Computed values

| crystal | space group | theory | static dielectric constant ε0 | expt. |
|---|---|---|---|---|
| LiCaN | Pnma | r²SCAN | 12 | - |
| triclinic Sn4In3P3S4 | P1 | r²SCAN+rVV10 | 25 | - |
| orthorhombic NbCO4 | Cmm2 | PBE | 13 | - |
| dolomite-type BaSnB2O6 | - | r²SCAN | 10 | static permittivity = 8.5 (ceramic, commercial LTCC product) |
| tetragonal Sr2Rb4Sb2O | I4/mmm | r²SCAN+rVV10 | 30 | - |
| monoclinic BaBe2P2O8 | C2/c | r²SCAN | 7 | - |
| monoclinic SrTl3Cl5 | Cm | r²SCAN+rVV10 | 15 | - |
| hexagonal sodium azide | P-6m2 | r²SCAN | 5 | NaN3 (R-3m): static permittivity = 6.4 |